Simulation summary

* fluorite-type CoSi2 in Fm-3m, (111) surface, 6.1 Å film: PBE (remark: doubtful: it includes the strain energy of another functional's geometry) surface energy 1.5 J/m2